At the AM05 level, a substitutional Al impurity at the Cd site (Al_Cd) (site 4 of 4) in MgCd₂S₃ (#156) (1 in 12) (remark: doubtful: it includes the strain energy of another functional's geometry) shows an energy of substitution of 0.1 eV.
At the PET-OMat-S (machine-learned potential) level, Sr substituting for Ba in BaMgLaRuO6 (I-4) (1 in 4) (remark: not the ground state) shows an energy of substitution of -0.4 eV.
At the r2SCAN+rVV10 level, a substitutional Sb impurity at the Pb site (Sb_Pb) in MgPbBr₄ (#10) (1 in 4) shows an energy of substitution of 2.5 eV.
According to LDA, a substitutional Se impurity at the Te site (Se_Te) in AgAl₃As₂Te₂ (#115) (1 in 8) (remark: doubtful: it includes the strain energy of another functional's geometry) has an energy of substitution of -0.6 eV.